Simulation summary

Within HSE06 hybrid DFT, Mg$_4$HgPbSe$_4$Te$_2$ (space group Cm, no. 8) (+3% biaxial (010) strain at constant perpendicular cell length) is found to have a calculated smallest direct gap of 1.927 eV, an energy relative to the unstrained cell of 14.00 meV/atom and a mean in-plane stress, positive in tension of 2.319 GPa.
VMnCoPt (space group Pmmm, no. 47) was studied in DFT-LDA, where its volume equals 11.7 Å³/atom.
Within SevenNet-0 (machine-learned potential), SrCaNb2O6 (space group Pmn21) is found to have an energy of formation of -2.77 eV/atom.
Ge$_2$Si$_{11}$C (space group Imm2, no. 44) (under 6 GPa) was studied in r2SCAN meta-GGA, where its volume equals 17.8 Å³/atom.